First-principles data

DD-RSH-CAM predicts that Sr_{Y} in Y3Al5O12 garnet (remark: a further charge may be stable; this method missed its lab check) has a lowest stable charge of -1 e. DD-RSH-CAM predicts that Si_{i} in GaAlSb2 in P-4m2 (an ordered alloy) (remark: a lower state may be missing; a charge may not be stable; a further charge may be stable; this method missed its lab check) has a lowest stable charge of -2 e. DFT-HSE06 predicts that H_{Sb} in Al4Sb3As in P-43m (an ordered alloy) (remark: a charge may not be stable; a further charge may be stable) has a lowest stable charge of -2 e. DD-RSH-CAM predicts that B_{O} in ZrSiO4 in I4_1/amd (remark: the carriers may be the host's own; a charge may not be stable; a further charge may be stable) has a lowest stable charge of -3 e. DFT-HSE06 gives Ni_{Si} in hafnon (HfSiO4) (remark: a lower state may be missing; this method missed its lab check) a lowest stable charge of -3 e. r2SCAN+rVV10 with HSE06 band edges gives interstitial Mo in zinc-blende CdTe in F-43m (remark: a lower state may be missing; a further charge may be stable) a lowest stable charge of 0.00 e. DFT-HSE06 gives Ni_{Ta} in ferroelectric LiTaO3 in R3c (remark: a further charge may be stable; this method missed its lab check) a lowest stable charge of -3 e. DD-RSH-CAM predicts that Ag_{i} in Zn2SnO4 in P4_122 (remark: a lower state may be missing; this method missed its lab check) has a lowest stable charge of 0.00 e. DFT-HSE06 predicts that Co_{Sb} in tellurantimony (Sb2Te3) (remark: a charge may not be stable; a further charge may be stable; this method missed its lab check) has a lowest stable charge of -2 e. DD-RSH-CAM gives Ca_{Al} in alpha-AlF3 (remark: a further charge may be stable; this method missed its lab check) a lowest stable charge of -1 e. DFT-HSE06 gives B_{O} in sinoite (Si2ON2) (remark: a further charge may be stable) a lowest stable charge of -3 e. DD-RSH-CAM predicts that Re_{Al} in cubic AlP (remark: a charge may not be stable) has a lowest stable charge of -1 e. DFT-HSE06 predicts that Pt_{Zr} in HfZrO4 in P2_1 (an ordered alloy) has a lowest stable charge of -4 e. DFT-HSE06 predicts that Re_{As} in monoclinic As2Se3 in P2_1/c (on the 4e site with 3 Se neighbours at a mean 2.43 Å) (remark: a lower state may be missing) has a lowest stable charge of -1 e.